Simulation summary

| formula | space group | system | method | remark | result |
|---|---|---|---|---|---|
| cubic copper(II) oxide | Fm-3m | - | WC | - | DOS near EF (about ±0.4 eV) 0.719 states/eV per atom |
| 4H-barium manganite | P6_3/mmc | +3% biaxial (11-20) strain at constant perpendicular cell length | DFT-PBEsol | not the ground state | me* 0.72 m0 |